DFT results

gas-phase dissociative electron attachment e⁻ + TiCl2(NMe2) → TiCl2 + NMe2⁻ / CCSD(T)//ωB97X-D3(BJ) (remark: not checked against measurements) / E$_{th}$ (thermochemical, 0 K) 3.20 eV